Calculated properties

Within PBE, TiSiC2 (P-4m2, #115) (-2% biaxial strain in the (110) plane) is found to have a calculated smallest direct gap of 0.254 eV.
Within r2SCAN, zinc oxide is found to have a calculated smallest direct gap of 1.266 eV. When ZnO (P63mc) is measured, the band gap is 3.3 eV (298 K).
rock salt sodium bromide (Fm-3m, #225) was studied in r2SCAN, where its calculated smallest direct gap equals 5.036 eV. In experiments on it, the band gap is 7.5 eV (NaCl structure, approximate value).
Within HSE06, zinc-blende CdS (F-43m) (-1.2% biaxial strain in the (001) plane) is found to have a calculated smallest direct gap of 1.841 eV. Experiment gives unstrained CdS (zincblende, F-43m) a band gap of 2.4 eV (300 K, direct).
antifluorite potassium selenide (Fm-3m, #225) was studied in GW (G0W0 from PBEsol), where its calculated smallest direct gap equals 3.859 eV.
Within r2SCAN+D3(BJ), MgCdBeS3 (P3m1, #156) is found to have a calculated smallest direct gap of 2.696 eV.
Within HSE06, 3C-silicon carbide (F-43m, #216) (+4.5% uniaxial strain along [111], other dimensions held) is found to have a calculated smallest direct gap of 5.395 eV. Experimentally, unstrained SiC (cubic, F-43m) has a smallest direct gap of 6.0 eV (300 K).
aluminum arsenide (+3% uniaxial strain along [110], other dimensions held) was studied in HSE06@PBE, where its calculated smallest direct gap equals 2.402 eV. Experimentally, unstrained AlAs (zincblende, F-43m) has a smallest direct gap of 3.14 eV (300 K, transmission).
Within GLLB-SC, ordered CdS0.5Se0.5 (P-4m2, #115) (+2% uniaxial strain along [001]) is found to have a calculated smallest direct gap of 1.759 eV.
Within HSE06@PBE, t-zirconia (+1% biaxial strain in the (001) plane) is found to have a calculated smallest direct gap of 5.995 eV. In experiments on ZrO2 (tetragonal, P42/nmc), the smallest direct gap is 5.87 eV (film, nanostructure, 5 nm layers in Al2O3 nanolaminate, Al2O3 absorption subtracted, optical transmission and reflection).
Within vdW-DF-cx, ordered Sc0.5Al0.5N (R-3m, #166) is found to have a calculated smallest direct gap of 1.527 eV.
double perovskite barium magnesium tungstate (at 5 GPa) was studied in LDA, where its calculated smallest direct gap equals 2.933 eV.